With MS-PBEl, we obtain for As1 Li2 Se4 Tl1 [I-42m, No. 121] an effective mass of electrons of 0.98 m_0.
Calculations on Al8 As5 Ga2 P4 Sb1 [C2, No. 5] with r²SCAN yield an effective mass of electrons of 0.39 m_0.
With r2SCAN+D3(BJ), we obtain for a nanosheet of H3 Na1 O2 [Pbca, No. 61] (thickness of 2 layers) (remark: doubtful: two programs disagree under rVV10) an effective mass of electrons of 0.64 m_0.
Calculations on InAl4Sb5 [I-4m2] with revTPSS yield an effective mass of electrons of 0.29 m_0.
With PBEsol, we obtain for Bi2 Ca1 O2 Sr4 [P4/mmm, No. 123] an effective mass of electrons of 0.14 m_0.
With PBEsol, we obtain for Ca1 H1 N1 Sr1 [Imma, No. 74] an effective mass of electrons of 0.62 m_0.
With TASK, we obtain for RbScTe2 [R-3m] an effective mass of electrons of 0.81 m_0.
With PBEsol, we obtain for Br2 Cl1 Rb1 Tl2 [Cm, No. 8] an effective mass of electrons of 0.51 m_0.
Calculations on Cl6 K3 Y1 [R-3, No. 148] with PBEsol (remark: doubtful) yield an effective mass of electrons of 0.67 m_0.
Calculations on F1 H3 K2 Mg1 [Immm, No. 71] with HSE06 yield an effective mass of electrons of 0.53 m_0.
With LDA, we obtain for Cd1 Mg1 S1 Se1 [Pm, No. 6] an effective mass of electrons of 0.14 m_0.
With GAM, we obtain for Cu1 Ge2 P3 [Cc, No. 9] (remark: doubtful: the gap is so narrow that the bands may be inverted) an effective mass of electrons of 0.20 m_0.